{"compound": "W vacancy near the amorphous Al2O3/monolayer WSe2 interface", "system": "3.2 Å into monolayer WSe2 from interface 2, site bonded to 6 Se", "method": "HISS", "remark": "one site in one model; one charge is only metastable; includes a wider rearrangement of the stack; the carrier is trapped on other atoms nearby; not converged with the cell's size; a broken-symmetry spin state; the same calculation in HSE06 missed its lab check", "transition level above valence band of monolayer WSe2 (-3/-4) [eV]": 2.00}